Q: What does DD-PBE0 on HSE06 geometries give for Al on Ga's site next to interstitial N in wurtzite GaN in P63mc (charge 0, spin 1/2, about C1 symmetry, nucleus: Ga with 4 N at 1.91 to 1.95 Å, 2.49 Å from the atom with the most spin)?
A: The CQ(⁶⁹Ga) is 31.1 MHz and the spin density integrated over the atom's Voronoi cell is 0.032 electrons.

Q: What does r2SCAN on HSE06 geometries give for an oxygen–oxygen defect pair (O_i–O_i) in monoclinic Ga2O3 (charge -1, spin 1/2, about Ci symmetry, nucleus: Ga with 4 O at 1.84 to 1.88 Å, 2.48 Å from the atom with the most spin, mean of 2 alike) (remark: this charge is never the stable one)?
A: The CQ(⁶⁹Ga) is -14.1 MHz and the spin density integrated over the atom's Voronoi cell is 0.000 electrons.

Q: What does r2SCAN on HSE06 geometries give for manganese incorporated on the gallium sublattice (MnGa) in InGaZnO4 in P2/m, no. 10 (Ga and Zn ordered in rows, charge +2, spin 1, about Cs symmetry, nucleus: Ga with 5 O at 1.85 to 2.09 Å, 3.35 Å from the atom with the most spin, mean of 2 alike)?
A: The CQ(⁶⁹Ga) is 29.6 MHz and the spin density integrated over the atom's Voronoi cell is 0.001 electrons.